Computed values

## PtNi4Ti [F-43m]
PBEsol results
DOS within ~0.2 eV of E_F: 1.029 states/eV per atom
arithmetic mean of the Voigt and Reuss shear moduli: 113.3 GPa
aggregate Young's modulus Y (VRH): 293.0 GPa
C11: 375.5 GPa
C12: 165.7 GPa
C44: 119.3 GPa

## VAu [P4/nmm], at 8 GPa
LDA (VWN) results
DOS within ~0.2 eV of E_F: 1.373 states/eV per atom
mean magnitude of the group velocity on the Fermi surface: 2.056 10⁵ m/s
spin polarization ratio near the Fermi energy: 3.51 %
highest spin moment of any atom: 0.159 Bohr magnetons

## Ni2LuP2 [P-3m1]
HSE06 results
DOS within ~0.2 eV of E_F: 0.540 states/eV per atom

## Pd2AuSn2 [P3m1], at 3 GPa
r2SCAN results
DOS within ~0.2 eV of E_F: 0.331 states/eV per atom

## SnCdSe2 [P4/mmm]
r2SCAN results
DOS within ~0.2 eV of E_F: 0.162 states/eV per atom
mean magnitude of the group velocity on the Fermi surface: 7.632 10⁵ m/s

## AgPt4 [I4/m]
r²SCAN+D3(BJ) results
DOS within ~0.2 eV of E_F: 1.094 states/eV per atom

## PdPtNb2 [P4/mmm]
PBEsol results
DOS within ~0.2 eV of E_F: 0.684 states/eV per atom
arithmetic mean of the Voigt and Reuss shear moduli: 106.0 GPa
aggregate Young's modulus Y (VRH): 276.5 GPa
C11: 301.6 GPa
C12: 220.3 GPa
C13: 169.1 GPa

## AuGa [Pnma]
TPSS results
DOS within ~0.2 eV of E_F: 0.235 states/eV per atom